DFT results

Within DFT-HSE06, the point defect Cd_Al in InAlP₂ (space group P-4m2, tetragonal) (remark: may be too deep; not checked against measurements) is found to have a transition level above valence band (0/-1) of 0.20 eV and a transition level below conduction band (0/-1) of 2.06 eV. Within DFT-r2SCAN, an O atom (bonded to 3 Ga; 2.73 Å from the defect) at interstitial H (charge -1; as a hydroxyl; nearest metals Ga at 2.5 Å, Ga at 2.6 Å, Ga at 3.1 Å, Ga at 3.1 Å and Ga at 3.2 Å) in amorphous Ga₂O₃ (remark: not checked against measurements; a learned potential made the glass; metals trap two of the electrons; includes a lasting rearrangement of the glass; without the cell's charged background, about 0.2 eV higher per unit of positive charge; with the core hole its sign may differ) is found to have an initial-state O 1s binding-energy shift (relative to its element's mean in the defect-free film) of -0.64 eV and an initial-state O 1s binding-energy shift (relative to the same atom without the defect) of 0.09 eV. The (P_Si + Vac_Si) complex in zircon-type ZrSiO₄ (in its lowest form at each charge) was studied in DFT-HSE06 (remark: not checked against measurements), where its transition level above valence band (0/-3) equals 2.63 eV, its pressure coefficient of the transition level's height above the valence band (0/-3) equals 14 meV/GPa and its pressure coefficient of the transition level's depth below the conduction band (0/-3) equals 14 meV/GPa. Within r2SCAN-D4//rev-vdW-DF2, the sublimation 1/2 Zr2(hmds)2(NMe2)4Cl2(s) → ZrC10ClH30N3Si2(g) (molecular crystal, space group C2/c, 2 formula units per primitive cell) (remark: the same calculation in rev-vdW-DF2 missed its lab check on differences between like compounds) is found to have a static sublimation energy (no vibrations) of 109.8 kJ/mol and a sublimation enthalpy at 298 K (estimated as the static energy minus 2RT) of 104.8 kJ/mol. A Ga atom (bonded to 1 O at 1.87 Å and 3 N at 1.92 to 2.07 Å; 2.8 Å from the defect's centre; 1.6 Å into the GaN from the interface) at an N vacancy with added 2 H (charge 0; spin moment 1 μB; 0.3 Å into the amorphous SiO2 from the interface) in a stack of SiO₂ on (1-100) GaN was studied in PBEsol ΔSCF on HSE06 geometries (remark: atoms' shifts narrowly missed their lab check; one small model of the interface; the mean of any spin-split line; atoms move off their sites; a lower structure may be missing), where its core-level Ga 2p binding-energy shift (relative to the same atom without the defect) equals -0.17 eV. The point defect Cr_Ti in titanium (space group P6₃/mmc, hexagonal) was studied in optB86b-vdW on r2SCAN geometries (remark: not checked against measurements), where its solution energy (against bulk Cr) equals 0.87 eV. an antiparallel two-layer stack with ZrSe₂ below, MgBr₂ above and atomic planes ordered AbC BaC from the bottom up (sites lettered from the bottom, anions in capitals, strained to a common lattice) was studied in rev-vdW-DF2 (remark: not checked against measurements), where its valence band maximum relative to the vacuum above equals -5.712 eV and its conduction band minimum relative to the vacuum above equals -5.231 eV. The point defect Ti_Ga in zincblende gallium(III) arsenide (space group F-43m, cubic) (charge -1, spin 1, about Td symmetry, nucleus: As with 4 Ga at 2.44 to 2.45 Å, 6.21 Å from the atom with the most spin, mean of 12 alike) was studied in DFT-HSE06 (remark: the isotropic part lacks core polarization; in a test radical the isotropic part was over 25% off the all-electron value), where its isotropic ⁷⁵As hyperfine coupling a equals 1.89 MHz and its axial ⁷⁵As hyperfine coupling b (A∥ = a + 2b) equals 0.21 MHz.